Simulation summary

We ran DFT-PBEsol on Sr6AlFeO2 (Fm-3m) (-0.5% uniaxial strain along [111]) and found that its total magnetic moment per atom is 0.2 Bohr magnetons per atom.
When Fe3Mo3Pt2 (R32) is calculated with DFT-PBEsol, the total magnetic moment per atom is 0.4 Bohr magnetons per atom.
When La2Co4Sb3As (Amm2) is calculated with DFT-r2SCAN, the total magnetic moment per atom is 0.4 Bohr magnetons per atom.
We ran DFT-PBEsol on Zr2VAl3 (R-3m) (ε = +2.4% along [0001], all other strain components zero) and found that its total magnetic moment per atom is 0.1 Bohr magnetons per atom.
We ran DFT (LDA) on TiCoGe (P-62m) ((0001) in-plane biaxial strain of +3.6%) and found that its total magnetic moment per atom is 0.2 Bohr magnetons per atom.
We ran HSE03 on Cu2SiO4 (I-42d) and found that its total magnetic moment per atom is 0.3 Bohr magnetons per atom.
We ran PBEsol+D3(BJ) on Cu2Br3Cl (Pm) and found that its total magnetic moment per atom is 0.1 Bohr magnetons per atom.
We ran DFT (LDA) on MnTe2 (P-3m1) and found that its total magnetic moment per atom is 0.7 Bohr magnetons per atom.